DFT results

compound	system	functional	remark	result
wurtzite Zn0.67Mg0.33O with Al on 12.5% of the cation sites and compensating vacancies on 6.25% of the cation sites	stress-free, one quasi-random Zn23Mg16Al6O48 cell, single domain	r²SCAN+rVV10	not checked against measurements	elastic stiffness C11 191 GPa; elastic stiffness C12 109 GPa; elastic stiffness C13 93 GPa; elastic stiffness C33 155 GPa; elastic stiffness C44 43 GPa
beryllium-doped wurtzite ZnO (25% of cation sites)	(0001) monodomain film, in-plane biaxial strain -3%, a single quasi-random Zn36Be12O48 configuration	r2SCAN meta-GGA	not checked against measurements	elastic stiffness C11 258 GPa; elastic stiffness C12 146 GPa; elastic stiffness C13 118 GPa; elastic stiffness C33 287 GPa; elastic stiffness C44 44 GPa
polar orthorhombic HfO2 (space group Pca2₁)	film orientation (111), biaxial strain -2%, domain state: single, tensor axes: 1 = long axis, 3 = P direction from the fluorite reference	DFT-LDA	not checked against measurements	elastic stiffness C11 477 GPa; elastic stiffness C22 435 GPa; elastic stiffness C33 403 GPa; elastic stiffness C23 152 GPa; elastic stiffness C13 159 GPa; elastic stiffness C12 205 GPa
yttrium-doped wurtzite GaN (41.7% of cation sites)	zero stress, one Ga28Y20N48 special quasirandom structure (SQS), single-domain	HSE06 hybrid DFT	not checked against measurements	elastic stiffness C11 220 GPa; elastic stiffness C12 119 GPa; elastic stiffness C13 115 GPa; elastic stiffness C33 184 GPa; elastic stiffness C44 62 GPa
Ca and Ti co-doped wurtzite Al0.75Sc0.25N (8.33% and 8.33% of cation sites, respectively)	zero stress, one Al28Sc12Ti4Ca4N48 special quasirandom structure (SQS), single-domain	DFT (PBEsol)	not checked against measurements	elastic stiffness C11 268 GPa; elastic stiffness C12 145 GPa; elastic stiffness C13 127 GPa; elastic stiffness C33 179 GPa; elastic stiffness C44 89 GPa
Zn and W co-doped wurtzite AlN (12.5% and 4.17% of cation sites, respectively)	zero stress, one Al40Zn6W2N48 special quasirandom structure (SQS), single-domain	DFT (PBEsol)	not checked against measurements	elastic stiffness C11 338 GPa; elastic stiffness C12 133 GPa; elastic stiffness C13 108 GPa; elastic stiffness C33 298 GPa; elastic stiffness C44 94 GPa
polar orthorhombic (Pca21) Hf0.5Zr0.5O2 with Al on 6.25% of the cation sites and compensating vacancies on 1.56% of the O sites	(001) film at -3% biaxial strain, one quasi-random Hf15Zr15Al2O63 cell, single domain, axis 1 the long one and 3 along the polarization as counted from fluorite	r2SCAN meta-GGA	not checked against measurements	elastic stiffness C11 429 GPa; elastic stiffness C22 413 GPa; elastic stiffness C33 440 GPa; elastic stiffness C23 164 GPa; elastic stiffness C13 127 GPa; elastic stiffness C12 203 GPa
polar orthorhombic (Pca21) HfO2 with Y on 12.5% of the cation sites and compensating vacancies on 3.12% of the O sites	Hf28Y4O62 SQS (one configuration), (111) film, in-plane strain +2% biaxial, single domain, long axis labelled 1, polarization axis labelled 3 with its sense taken from the fluorite parent	r²SCAN+rVV10	not checked against measurements	elastic stiffness C11 274 GPa; elastic stiffness C22 371 GPa; elastic stiffness C33 377 GPa; elastic stiffness C23 119 GPa; elastic stiffness C13 81 GPa; elastic stiffness C12 112 GPa